formula  functional  states at Fermi level with spin-orbit coupling [per eV per atom]
L12 CuAu$_3$  r²SCAN  0.27